When a surface Al atom (bonded to 6 O; 0.7 Å below the adsorbate-free surface's top heavy atom) beside reacted SiCl4 (split into Cl3Si (on Al and O) and Cl (on Al)) on bare α-Al2O3(0001) (coverage 0.73 per nm²) is calculated with r²SCAN ΔSCF on r²SCAN+rVV10 geometries (remark: its lab check passed, but had no case like this; other products may be lower), the core-level Al 2p3/2 binding-energy shift (relative to the substrate's own line) is 0.17 eV, the initial-state part of the Al 2p3/2 shift (relative to the substrate's own line) is 0.07 eV and the final-state (screening) part of the Al 2p3/2 shift (relative to the substrate's own line) is 0.10 eV.